Q: What does HISS+SOC give for a (001)-oriented surface of Rb2SbF5 (rubidium pentafluoroantimonate(III)) [Cmcm] (16.9 Å slab)?
A: The VBM depth below vacuum is 7.44 eV.

Q: What does r2SCAN give for zinc at the platinum position (ZnPt) in RhPtSi [F-43m] (on 1 of 8 sublattice sites)?
A: The unit-cell edge length a is 5.620 Å, the avg. dopant–NN distance (4 neighbors) is 2.502 Å and the change in cell volume per atom is -0.034 %.

Task: estimate the WC result for Ba3Sr3La2In8 [I4/mmm].
Answer: density of states N(E) averaged over approximately EF ± 0.4 eV 0.683 states/eV per atom

Q: What does HSE06 give for Ir substituting for Mg in wurtzite MgSe [P63mc] (4.17% Ir)?
A: The unit-cell edge length a is 4.222 Å, the unit cell dimension c is 6.815 Å, the avg. dopant–NN distance (4 neighbors) is 2.521 Å and the change in cell volume per atom is -0.307 %.

Task: estimate the r2SCAN+D3(BJ) result for a neutral vacant lanthanum site (VLa) in La2ScRh4P3 [P-4m2] (30-atom host supercell).
Answer: density of states N(E) averaged over approximately EF ± 0.4 eV 0.504 states/eV per atom

Q: What does HSE06 give for Ga2GeBi [I-42d] (remark: doubtful: it includes the strain energy of another functional's geometry)?
A: The heat of formation is 0.08 eV atom⁻¹.

Q: What does r2SCAN give for ZrGeO4 [P21/c]?
A: The heat of formation is -2.72 eV atom⁻¹.

Task: estimate the MS1 result for neutral carbon at an interstitial site (C_i) in FePt4Pd4 [I4/mmm] (27-atom host supercell) (remark: doubtful).
Answer: total spin moment per cell 16.74 Bohr magnetons